DFT results

O migration by the interstitial mechanism in Ti3SiC2 (P63/mmc) (at rest O takes a site of C and pushes that atom out, in the fastest direction, within the (001) plane, under 1 bar each of H2O and H2, as if the solution stayed dilute and no compound formed) was studied in r²SCAN+rVV10 + harmonic transition-state theory on rescaled r²SCAN geometries and vibrations (remark: not checked against measurements; the lowest interstitial has a host atom off its site, which may take a high barrier to reach; reaching this path from the most stable site may cost more; beyond the dilute limit, so only a formal value), where its log10 permeability in atoms/(m·s) at 100 °C equals 10.8, its log10 permeability in atoms/(m·s) at 400 °C equals 15.1 and its log10 permeability in atoms/(m·s) at 800 °C equals 17.2.

Within PBEsol + harmonic transition-state theory on rescaled r²SCAN geometries and vibrations, interstitial chlorine (Cl(i)) diffusion in W (Pm-3n) (in 1 bar HCl + 1 bar H2, dilute limit assumed, compound phases excluded) (remark: not checked against measurements) is found to have a log10 permeability in atoms/(m·s) at 100 °C of -87.2, a log10 permeability in atoms/(m·s) at 400 °C of -40.6 and a log10 permeability in atoms/(m·s) at 800 °C of -18.9.

Interstitial nitrogen (N(i)) diffusion in CW2 (P-31m) (N replacing C at rest, the C atom expelled, fastest in-plane direction of (001), under 1 bar of N2 gas, ideal dilute solution, no compound phase) was studied in r²SCAN + harmonic transition-state theory (remark: not checked against measurements; the lowest interstitial has a host atom off its site, which may take a high barrier to reach; in the undisturbed crystal it would dissolve less, bind to vacancies more strongly and perhaps move faster; one saddle of the network is mostly a move of host atoms, with an assumed prefactor; reaching this path from the most stable site may cost more), where its log10 permeability in atoms/(m·s) at 100 °C equals -8.9, its log10 permeability in atoms/(m·s) at 400 °C equals 2.7 and its log10 permeability in atoms/(m·s) at 800 °C equals 8.2.

B migration by the interstitial mechanism in MoN (Pnma) (at rest B takes a site of N and pushes that atom out, in the fastest direction, along [001], under 1 bar each of B2H6 and H2, as if the solution stayed dilute and no compound formed) was studied in r²SCAN+rVV10 + harmonic transition-state theory on rescaled r²SCAN geometries and vibrations (remark: not checked against measurements; the defect's cell may have distorted, which slightly raises its energy), where its log10 permeability in atoms/(m·s) at 100 °C equals -33.3, its log10 permeability in atoms/(m·s) at 400 °C equals -6.0 and its log10 permeability in atoms/(m·s) at 800 °C equals 6.7.

Interstitial oxygen (O(i)) diffusion in CV (Fm-3m) (lowest-energy state has O occupying a C site with that C displaced, partial pressures of H2O and H2 both 1 bar, assuming dilute solution and no compound) was studied in r²SCAN + harmonic transition-state theory (remark: not checked against measurements; run without spin, though r2SCAN would give the crystal moments; a lower path may have been missed), where its log10 permeability in atoms/(m·s) at 100 °C equals -66.9, its log10 permeability in atoms/(m·s) at 400 °C equals -27.9 and its log10 permeability in atoms/(m·s) at 800 °C equals -9.6.

Within RPBE + harmonic transition-state theory on rescaled r²SCAN geometries and vibrations, interstitial carbon (C(i)) diffusion in NNb2 (P-31m) (ground state C_N with the N atom pushed out, fast direction lying in (001), p(CH4) = p(H2) = 1 bar, infinite dilution, compound formation suppressed) (remark: not checked against measurements; the lowest interstitial has a host atom off its site, which may take a high barrier to reach; in the undisturbed crystal it would dissolve less, bind to vacancies more strongly and perhaps move faster; reaching this path from the most stable site may cost more; beyond the dilute limit, so only a formal value) is found to have a log10 permeability in atoms/(m·s) at 400 °C of 0.5 and a log10 permeability in atoms/(m·s) at 800 °C of 10.8.

Within PBEsol + harmonic transition-state theory on rescaled r²SCAN geometries and vibrations, interstitial oxygen (O(i)) diffusion in NZr (Fm-3m) (exposed to O2 at 1 bar, extrapolated from infinite dilution, ignoring compound formation) (remark: not checked against measurements; beyond the dilute limit, so only a formal value) is found to have a log10 permeability in atoms/(m·s) at 100 °C of -10.0.

Br migration by the interstitial mechanism in IrAl (Pm-3m) (under 1 bar of Br2, as if the solution stayed dilute and no compound formed) was studied in RPBE + harmonic transition-state theory on rescaled r²SCAN geometries and vibrations (remark: not checked against measurements; the real crystal is probably full of vacancies, unlike this ideal one; the small cell strains the interstitial, raising its energy; the small cell strains the saddle, raising its energy), where its log10 permeability in atoms/(m·s) at 100 °C equals -133.5, its log10 permeability in atoms/(m·s) at 400 °C equals -66.3 and its log10 permeability in atoms/(m·s) at 800 °C equals -35.1.

Interstitial hydrogen (H(i)) diffusion in Ta (P42/mnm) (without tunneling correction, along the fastest diffusion direction, weak anisotropy, p(H2) = 1 bar, dilute-solution approximation, compound formation ignored) was studied in r²SCAN + harmonic transition-state theory (remark: this method missed its lab check on activation energies; beyond the dilute limit, so only a formal value), where its log10 permeability in atoms/(m·s) at 100 °C equals 20.2, its log10 permeability in atoms/(m·s) at 400 °C equals 19.6 and its log10 permeability in atoms/(m·s) at 800 °C equals 19.2.

Interstitial nitrogen (N(i)) diffusion in Si3Ti5 (P63/mcm) (parallel to [001] (fastest direction), N2 pressure of 1 bar, dilute-solution approximation, ignoring compound precipitation) was studied in PBEsol + harmonic transition-state theory on rescaled r²SCAN geometries and vibrations (remark: not checked against measurements; beyond the dilute limit, so only a formal value), where its log10 permeability in atoms/(m·s) at 100 °C equals 28.3, its log10 permeability in atoms/(m·s) at 400 °C equals 23.4 and its log10 permeability in atoms/(m·s) at 800 °C equals 21.2.

Within PBEsol + harmonic transition-state theory on rescaled r²SCAN geometries and vibrations, interstitial hydrogen (H(i)) diffusion in Si2Ta (P6222) (fastest diffusion direction [001], 1 bar H2, dilute limit assumed, tunneling and compound formation neglected) (remark: not checked against measurements) is found to have a log10 permeability in atoms/(m·s) at 100 °C of 1.5, a log10 permeability in atoms/(m·s) at 400 °C of 9.4 and a log10 permeability in atoms/(m·s) at 800 °C of 13.2.

Within r²SCAN + harmonic transition-state theory, interstitial oxygen (O(i)) diffusion in NW (Pm-3m) (O on the N sublattice in equilibrium, displaced N ejected, ambient 1 bar of O2, dilute-limit, compound formation neglected) (remark: not checked against measurements; the lowest interstitial has a host atom off its site, which may take a high barrier to reach; in the undisturbed crystal it would dissolve less, bind to vacancies much more strongly and perhaps move faster; one hop wasn't confirmed by a DFT saddle, so a barrier may be higher; a lower path may have been missed; reaching this path from the most stable site may cost more; beyond the dilute limit, so only a formal value) is found to have a log10 permeability in atoms/(m·s) at 100 °C of -32.9, a log10 permeability in atoms/(m·s) at 400 °C of -10.3 and a log10 permeability in atoms/(m·s) at 800 °C of 0.2.